{"formula": "rhombohedral ScGaZnO4", "sg": "R3m, No. 160", "xc": "r2SCAN+D3(BJ)", "calculated E_gap [eV]": 2.94}
{"formula": "trigonal Mg2Al2Se5", "sg": "P-3m1, No. 164", "xc": "PBEsol+D3(BJ)", "average volume per atom [Å³/atom]": 22.0}
{"formula": "cubic HfMn4Zn", "sg": "F-43m, No. 216", "xc": "r2SCAN meta-GGA", "average volume per atom [Å³/atom]": 12.7}
{"formula": "rhombohedral ordered Sc0.2Ga0.4Al0.4N", "sg": "R3m, No. 160", "case": "(0001) plane strained biaxially by +1%, remaining dimensions unchanged", "xc": "r2SCAN meta-GGA", "remark": "without LO-TO splitting", "highest optical phonon frequency at Γ [1/cm]": 793}